Computed values

compound	space group	case	functional	work function [eV]
double perovskite Ca2CrSbO6(010) surface	-	d_slab = 8.3 Å	r2SCAN meta-GGA	4.8
ordered In0.5Ga0.5Bi	-	(110)-oriented slab, thickness ≈ 13 Å, indices referred to the ordered cell, As substituted for the outermost Bi	r2SCAN meta-GGA	4.3
SrPt2Si	P6222	(11-20) surface, 7.2 Å film	GGA-PBEsol	3.9
MnNi4Ge	-	(100)-oriented slab, thickness ≈ 11 Å, indices referred to the ordered cell, Fe substituted for the outermost Ni	GGA-PBEsol	4.1
Hf2Rh2Au(100) surface	P4/mbm	d_slab = 11.0 Å	GGA-PBEsol	3.9
BaSrMgPd(11-20) surface	R3m	d_slab = 6.9 Å	AM05	1.9
CeSi2	I41/amd	(110) surface, 8.6 Å film	HSE06 hybrid DFT	3.6
TaNiAl2	-	(110)-oriented slab, thickness ≈ 8 Å, indices referred to the ordered cell, Ge substituted for the outermost Al	optB88-vdW	4.4